{"compound": "reaction Ni(acac)* + H* → Ni* + Hacac* on Ni(111)", "system": "Hacac: acetylacetone (enol), acac: acetylacetonate", "method": "RPBE//rev-vdW-DF2", "remark": "the saddle is only one stage's, and another may be higher; DFT didn't follow the whole path", "transition-state energy relative to the separately adsorbed reactants [eV]": 2.15}
{"compound": "reaction C2H4* + O* → CH2CH* + OH* on the Ir(111) surface", "method": "r2SCAN+rVV10//rev-vdW-DF2", "remark": "the same calculation in rev-vdW-DF2 missed its lab check", "transition-state energy relative to the separately adsorbed reactants [eV]": 1.34}
{"compound": "reaction WCl6* + Al* → WCl5* + AlCl* on the W(110) surface", "method": "RPBE//rev-vdW-DF2", "remark": "a lower minimum lies just before the saddle; the saddle is mainly another motion than the bond's breaking; further bonds break past the saddle", "transition-state energy relative to the separately adsorbed reactants [eV]": 0.01}
{"compound": "the reaction Al(C2H5)2* + IrCl(CO)3* → Al(C2H5)2Cl* + Ir(CO)3* on Al/Ir-terminated IrAl(110)", "method": "optB88-vdW//rev-vdW-DF2", "remark": "the same calculation in rev-vdW-DF2 missed its lab check; only an estimate, as no saddle converged; the top lies below the separated reactants or products", "transition-state energy relative to the separately adsorbed reactants [eV]": -0.08}
{"compound": "the reaction Mo(OH)* + H* → Mo* + H2O* on Si-terminated hexagonal MoSi2(10-11)", "method": "optB88-vdW//rev-vdW-DF2", "remark": "the same calculation in rev-vdW-DF2 missed its lab check; the saddle is only one stage's, and another may be higher; DFT didn't follow the whole path", "transition-state energy relative to the separately adsorbed reactants [eV]": 1.90}
{"compound": "reaction Ti(CH3)2Cp2* + H* → Ti(CH3)2(Cp)* + CpH* on Si-terminated C54-TiSi2(111)", "method": "RPBE//rev-vdW-DF2", "remark": "only an estimate, as no saddle converged", "transition-state energy relative to the separately adsorbed reactants [eV]": 2.16}
{"compound": "the reaction Ir(EtCp)* + H* → Ir* + EtCpH* on Si-terminated IrSi(011) (axes b < a < c)", "system": "EtCpH: 1-ethylcyclopentadiene", "method": "r2SCAN+rVV10//rev-vdW-DF2", "remark": "the same calculation in rev-vdW-DF2 missed its lab check; the saddle is only one stage's, and another may be higher; a much lower path may exist; DFT didn't follow the whole path", "transition-state energy relative to the separately adsorbed reactants [eV]": 2.86}
{"compound": "reaction RhF2* + H* → RhF* + HF* on the Rh(111) surface", "method": "r2SCAN+rVV10//rev-vdW-DF2", "remark": "the same calculation in rev-vdW-DF2 missed its lab check; the saddle is only one stage's, and another may be higher; DFT didn't follow the whole path; the slab's lower magnetic state isn't used", "transition-state energy relative to the separately adsorbed reactants [eV]": 1.09}
{"compound": "reaction Al(N(CH3)2)3* + Ti(N(CH3)2)2Cl2* → Al(N(CH3)2)3Cl* + Ti(N(CH3)2)2Cl* on Al-terminated γ-TiAl(110)", "method": "RPBE//rev-vdW-DF2", "transition-state energy relative to the separately adsorbed reactants [eV]": 1.66}
{"compound": "surface reaction iPr-amd(ads) + CH3CH2OH(ads) → HiPr-amd(ads) + CH3CH2O(ads) on Co(0001)", "system": "HiPr-amd: N,N'-diisopropylacetamidine, iPr-amd: N,N'-diisopropylacetamidinate", "method": "r2SCAN+rVV10//rev-vdW-DF2", "remark": "the same calculation in rev-vdW-DF2 missed its lab check", "transition-state energy relative to the separately adsorbed reactants [eV]": 0.22}
{"compound": "the reaction Ru(acac)2(CO)2* + O* → Ru(acac)(CO)2* + CH3C(O)2CHC(CH3)O* on Ru(0001)", "system": "acac: acetylacetonate", "method": "RPBE//rev-vdW-DF2", "remark": "only an estimate, as no saddle converged", "transition-state energy relative to the separately adsorbed reactants [eV]": 0.81}
{"compound": "reaction CH2C* + O* → CHC* + OH* on the Mo(321) surface", "method": "rev-vdW-DF2", "remark": "this method missed its lab check", "transition-state energy relative to the separately adsorbed reactants [eV]": 1.28}
{"compound": "the reaction Al(C2H5)3* + RuF5* → Al(C2H5)3F* + RuF4* on Al-terminated RuAl(100)", "method": "r2SCAN+rVV10//rev-vdW-DF2", "remark": "the same calculation in rev-vdW-DF2 missed its lab check; a lower minimum lies just before the saddle; only an estimate, as no saddle converged; further bonds break past the saddle", "transition-state energy relative to the separately adsorbed reactants [eV]": 0.29}
{"compound": "reaction of Al(N(CH3)2)2* with TaI5* to form Al(N(CH3)2)2I* and TaI4* on Al-terminated Al3Ta(110)", "method": "r2SCAN+rVV10//rev-vdW-DF2", "remark": "the same calculation in rev-vdW-DF2 missed its lab check", "transition-state energy relative to the separately adsorbed reactants [eV]": 0.15}
{"compound": "Langmuir–Hinshelwood step H2* + Cl* → HCl* + H* on Al/Co-terminated CoAl(110)", "method": "RPBE//rev-vdW-DF2", "remark": "only an estimate, as no saddle converged", "transition-state energy relative to the separately adsorbed reactants [eV]": 1.45}
{"compound": "Langmuir–Hinshelwood step HI* + O* → OH* + I* on Al/Sc-terminated Al3Sc(111)", "method": "RPBE//rev-vdW-DF2", "transition-state energy relative to the separately adsorbed reactants [eV]": 0.21}
{"compound": "the reaction MoBr* + H* → Mo* + HBr* on Si-terminated Mo5Si3(110)", "method": "rev-vdW-DF2", "remark": "this method missed its lab check; the saddle is mainly another motion than the bond's breaking", "transition-state energy relative to the separately adsorbed reactants [eV]": 2.58}
{"compound": "reaction Ni(tmeda)(CH3)Cl* + H* → Ni(tmeda)Cl* + CH4* on Al/Ni-terminated NiAl(110)", "system": "tmeda: tetramethylethylenediamine", "method": "r2SCAN+rVV10//rev-vdW-DF2", "remark": "the same calculation in rev-vdW-DF2 missed its lab check; a bond is so stretched that an adsorbate may be little more than its pieces; a lower minimum lies just before the saddle", "transition-state energy relative to the separately adsorbed reactants [eV]": 0.11}